{"compound": "Gd3As2Bi", "space_group": "P-3m1", "method": "MACE-MPA-0 (machine-learned potential)", "bulk elastic modulus [GPa]": 65}
{"compound": "Al2InP2Sb", "space_group": "Cm", "method": "DFT (PBEsol)", "bulk elastic modulus [GPa]": 68}
{"compound": "IrRuZrSc", "space_group": "F-43m", "method": "HSE06 hybrid DFT", "bulk elastic modulus [GPa]": 192}
{"compound": "Ga4AlNPAs3", "space_group": "Cm", "method": "PET-OMat-S (machine-learned potential)", "bulk elastic modulus [GPa]": 73}
{"compound": "AuRb2Cl", "space_group": "R-3m", "method": "SevenNet-l3i5 (machine-learned potential)", "bulk elastic modulus [GPa]": 13}
{"compound": "Al4Mg", "space_group": "I4/m", "method": "DFT (PBEsol)", "bulk elastic modulus [GPa]": 70}
{"compound": "ZrSn3Se8", "space_group": "P2/m", "method": "r2SCAN+rVV10", "bulk elastic modulus [GPa]": 31}
{"compound": "Sr5BaSO3Te2", "space_group": "Cm", "method": "DFT (PBEsol)", "bulk elastic modulus [GPa]": 50}
{"compound": "calcium metaborate", "space_group": "Cccm", "method": "DFT (PBEsol)", "bulk elastic modulus [GPa]": 113}
{"compound": "NbZr2Sb", "space_group": "Ama2", "method": "DFT (PBEsol)", "bulk elastic modulus [GPa]": 132}
{"compound": "AgPtTi", "space_group": "I4mm", "method": "HSE12s", "bulk elastic modulus [GPa]": 160}
{"compound": "InNiSc2", "space_group": "P4/mmm", "method": "DFT (PBEsol)", "bulk elastic modulus [GPa]": 93}
{"compound": "SnSr2BaN", "space_group": "P4/mmm", "method": "DFT (PBEsol)", "bulk elastic modulus [GPa]": 41}
{"compound": "TiZn6O8", "space_group": "Fm-3m", "method": "LDA+U", "bulk elastic modulus [GPa]": 176}
{"compound": "Ga4La4SeS", "space_group": "C2/m", "method": "DFT (PBEsol)", "bulk elastic modulus [GPa]": 76}
{"compound": "Y3Zn2CdIn6", "space_group": "C2/m", "method": "DFT (PBEsol)", "bulk elastic modulus [GPa]": 69}
{"compound": "NiAu5", "space_group": "P4/mmm", "method": "HSE06 hybrid DFT", "bulk elastic modulus [GPa]": 153}
{"compound": "Zn3Be3Se5Te", "space_group": "P3m1", "method": "DFT (PBEsol)", "bulk elastic modulus [GPa]": 67}
{"compound": "TiCd6O8", "space_group": "Fm-3m", "method": "DFT (PBEsol)", "bulk elastic modulus [GPa]": 132}
{"compound": "SrYScTe4", "space_group": "P2/m", "method": "GAM", "bulk elastic modulus [GPa]": 28}
{"compound": "CaSr2SbCl3", "space_group": "P4/mmm", "method": "PET-OMAD-S (machine-learned potential)", "bulk elastic modulus [GPa]": 31}
{"compound": "In2Zr3Lu", "space_group": "P-3m1", "method": "r2SCAN meta-GGA", "bulk elastic modulus [GPa]": 91}
{"compound": "BiLa2Sb", "space_group": "P4/mmm", "method": "HSE06 hybrid DFT", "bulk elastic modulus [GPa]": 54}
{"compound": "SnMg2SiAs4", "space_group": "I-4", "method": "BEEF-vdW", "bulk elastic modulus [GPa]": 51}
{"compound": "ZnPd2Sc", "space_group": "P4/mmm", "method": "PET-OMat-S (machine-learned potential)", "bulk elastic modulus [GPa]": 119}
{"compound": "HfCuTlSe3", "space_group": "Cmcm", "method": "PET-OMAD-S (machine-learned potential)", "bulk elastic modulus [GPa]": 45}
{"compound": "TaVRu2", "space_group": "P4/mmm", "method": "MACE-MPA-0 (machine-learned potential)", "bulk elastic modulus [GPa]": 224}
{"compound": "AgPtY2", "space_group": "Fm-3m", "method": "PET-OMAD-S (machine-learned potential)", "bulk elastic modulus [GPa]": 98}
{"compound": "MoTiS2Te2", "space_group": "P-6m2", "method": "rVV10", "bulk elastic modulus [GPa]": 46}
{"compound": "Al2Co5La", "space_group": "I4/mmm", "method": "PET-OMat-S (machine-learned potential)", "bulk elastic modulus [GPa]": 113}
{"compound": "PbIn2CdO6", "space_group": "R3", "method": "SevenNet-l3i5 (machine-learned potential)", "bulk elastic modulus [GPa]": 129}
{"compound": "Sb3O4I", "space_group": "P4/mmm", "method": "DFT (PBEsol)", "bulk elastic modulus [GPa]": 74}